According to harmonic transition-state theory on RPBE//rev-vdW-DF2, the reaction N2H4* → 2 NH2* on Ru(0001) precovered with 2.0 tmm per nm² (1.02 nm² cell, tmm: trimethylenemethane) has a log10 of the forward rate constant in s⁻¹ (200 °C) of 10.8, a log10 of the forward rate constant in s⁻¹ (300 °C) of 11.2, a log10 of the forward rate constant in s⁻¹ (400 °C) of 11.5 and a log10 of the backward rate constant in s⁻¹ (300 °C, per site at unit coverages) of -5.7.
According to harmonic transition-state theory on r2SCAN+rVV10//rev-vdW-DF2, the reaction CH3CH2I* → CH2CH2I* + H* on Rh(111) precovered with 3.0 PF3 per nm² (1.01 nm² cell) (remark: the same calculation in rev-vdW-DF2 missed its lab check on clean surfaces' barriers; the slab's lower magnetic state isn't used; further bonds break past the saddle) has a log10 of the forward rate constant in s⁻¹ (200 °C) of 4.9, a log10 of the forward rate constant in s⁻¹ (300 °C) of 6.2 and a log10 of the forward rate constant in s⁻¹ (400 °C) of 7.2.
According to harmonic transition-state theory on r2SCAN+rVV10//rev-vdW-DF2, the reaction MoO2(acac)2* → MoO(acac)2* + O* on Mo(110) precovered with 9.1 NH per nm² (1.75 nm² cell, acac: acetylacetonate) (remark: the same calculation in rev-vdW-DF2 missed its lab check on clean surfaces' barriers; the layer rearranges into a higher form than its reference, and a lower one may exist; the layer has a lower arrangement that the search missed; the barrier may be too high, as the path starts above the reactants' lowest state; may be too fast, as any rise to the separated fragments isn't counted) has a log10 of the forward rate constant in s⁻¹ (200 °C) of -12.2, a log10 of the forward rate constant in s⁻¹ (300 °C) of -7.7 and a log10 of the forward rate constant in s⁻¹ (400 °C) of -4.6.
According to harmonic transition-state theory on rev-vdW-DF2, the reaction Ir(MeCp)(cod)* + H* → Ir(cod)* + MeCpH* on Ir(100) (MeCpH: 1-methylcyclopentadiene, cod: 1,5-cyclooctadiene) (remark: this method missed its lab check on barriers; the path may rise further; only an estimate, as no saddle converged) has a log10 of the forward rate constant in s⁻¹ (200 °C, per site at unit coverages) of 11.2, a log10 of the forward rate constant in s⁻¹ (300 °C, per site at unit coverages) of 11.3, a log10 of the forward rate constant in s⁻¹ (400 °C, per site at unit coverages) of 11.4 and a log10 of the backward rate constant in s⁻¹ (300 °C, per site at unit coverages) of -16.1.